t-ZrO2 (001) slab in vacuum (P42/nmc, 6 cation layers), hkl for a 3.6 × 3.6 × 5.2 Å cell, ε_biax = -1.5%, bare by LDA on r²SCAN+rVV10 geometries (remark: not checked against measurements) → surface energy σ (mean of both faces, relative to the equally strained crystal) 1.66 J m⁻², energy relative to the unstrained bulk monoclinic (P21/c) phase 481.4 meV per cation, energy of the corresponding bulk at the same strain with respect to unstrained monoclinic (P21/c) bulk 47.6 meV per cation, magnitude of the vacuum-level offset between the two faces 0.00 eV
a free-standing (100) film of 6 cation layers cut from antipolar orthorhombic (Pbca) HfO2, indexed on a 10.0 × 5.2 × 5.0 Å cell, with 1 × (O added as a peroxide) on each face per 26 Å² cell by PBEsol on r²SCAN+rVV10 geometries (remark: not checked against measurements) → surface energy σ (mean of both faces, relative to the crystal and free O2 at 0 K) 2.00 J m⁻², E_form from bulk monoclinic P21/c and free molecular O2 at 0 K 590.0 meV per cation, E_rel of the parent crystal (reference: bulk monoclinic P21/c) 42.3 meV per cation, oxygen adsorption energy E_ads per adatom in the peroxo configuration, with respect to the clean film and O2 (exothermic if negative) 0.088 eV, magnitude of the vacuum-level offset between the two faces 0.00 eV
unsupported (001) nanosheet comprising 5 cationic layers of antipolar Pbca-Hf0.5Zr0.5O2, indexed with a = 10.0 Å, b = 5.2 Å, c = 5.1 Å, alternating Hf/Zr layers, no adsorbates by PBEsol on r²SCAN+rVV10 geometries (remark: not checked against measurements) → surface energy σ (mean of both faces) 1.77 J m⁻², energy above the bulk monoclinic (P21/c) polymorph 622.7 meV per cation, E_rel of the parent crystal (reference: bulk monoclinic P21/c) 41.1 meV per cation, magnitude of the vacuum-level offset between the two faces 0.00 eV